Calculated properties

With rev-vdW-DF2//r²SCAN+rVV10, we obtain for the reaction MeSH → SMe* + H* (by S-H scission, opening one of the surface's Si-O bonds; MeSH = methanethiol) on amorphous SiO$_2$ with 4.1 OH per 100 Å² of surface (1.45 nm² cell) (remark: r2SCAN+rVV10 missed its lab check on barriers; a lower path may exist; one patch of a glass that a learned potential made; the slab has a lower form) an activation barrier (from the adsorbed state) of 1.68 eV and a transition-state energy (relative to the separated reactants) of 1.01 eV.
Calculations on the reaction MoCl4* + H2 → MoHCl3* + HCl on wurtzite CoO(0001) with 5.7 bridging OH per nm² (a model of cobalt's native oxide), carrying the product of MoCl5 → MoCl4* + Cl* (1.40 nm² cell) with rev-vdW-DF2//r²SCAN+rVV10 (remark: not checked against measurements; a lower path may exist; a spin crossing wasn't calculated; the precursor's own reaction is doubtful; this method nearly closes the oxide's gap) yield an activation barrier (from the adsorbed state) of 0.86 eV and a transition-state energy (relative to the separated reactants) of 0.90 eV.
With RPBE//r²SCAN+rVV10, we obtain for the ligand transfer F* + Hhfac → hfac* + HF, which hands hfac to a top Zr atom (originally bonded to 5 F and 3 O) on fluorine-terminated m-ZrO$_2$($\bar{1}$11) with a F surface density of 18.0 nm⁻² (1.33 nm² cell) (remark: r2SCAN+rVV10 missed its lab check on barriers; a lower path may exist; the starting site has a lower form; the surface is metastable, as it has a lower form) an activation barrier (from the adsorbed state) of 1.66 eV, a transition-state energy (relative to the separated reactants) of 2.14 eV and a reverse barrier (from the adsorbed products) of 0.07 eV.
With ωB97M-V//r²SCAN+rVV10, we obtain for the reaction APTES → C9H22NO3Si* + H* (by N-H scission; APTES = (3-aminopropyl)triethoxysilane) on amorphous HfO$_2$ with 6.7 OH per 100 Å² of surface (1.19 nm² cell) (remark: r2SCAN+rVV10 missed its lab check on barriers; a higher saddle may lie on the way; an unconfirmed saddle; one patch of a glass that a learned potential made) an activation barrier (from the adsorbed state) of 1.27 eV and a transition-state energy (relative to the separated reactants) of -0.91 eV.